DFT results

At the PBE level, trigonal ZnMgO2 (P3m1) shows a unit-cell parameter a of 3.297 Å and a c of 20.87 Å.